{"compound": "SrNiIrO6", "space_group": "P-31c", "method": "r²SCAN+U", "density [g/cm³]": 6.13, "energy above competing phases [meV/atom]": 54}
{"compound": "ZrPd2BiS6", "space_group": "P21/m", "method": "r²SCAN+rVV10", "density [g/cm³]": 5.44, "energy above competing phases [meV/atom]": 61, "cohesive energy [eV/atom]": 4.38, "states at Fermi level [per eV per atom]": 0.02}
{"compound": "Fe14Zn3O24", "space_group": "Imm2", "method": "r²SCAN+U", "density [g/cm³]": 5.02, "energy above competing phases [meV/atom]": 53}
{"compound": "Sc4B", "space_group": "R-3m", "method": "DFT (r2SCAN)", "density [g/cm³]": 3.09, "cohesive energy [eV/atom]": 4.67, "states at Fermi level [per eV per atom]": 0.906}
{"compound": "Cd2AsSe4F", "space_group": "P1", "method": "r²SCAN+rVV10", "density [g/cm³]": 5.13, "energy above competing phases [meV/atom]": 87, "cohesive energy [eV/atom]": 2.88, "states at Fermi level [per eV per atom]": 0.00}
{"compound": "FeZrO4", "space_group": "P1", "method": "r²SCAN+U", "density [g/cm³]": 4.79, "energy above competing phases [meV/atom]": 66}
{"compound": "h-boron nitride", "method": "r²SCAN+rVV10", "density [g/cm³]": 2.33, "cohesive energy [eV/atom]": 6.96, "experiment": "density = 2.27 g/cm³ (hexagonal, ceramic, sintered), cohesive energy = 6.6 eV per atom (hexagonal)"}
{"compound": "Mn3Sc2Si", "space_group": "P63/mmc", "method": "DFT (r2SCAN)", "density [g/cm³]": 4.86, "energy above competing phases [meV/atom]": 39, "cohesive energy [eV/atom]": 4.11, "states at Fermi level [per eV per atom]": 0.73}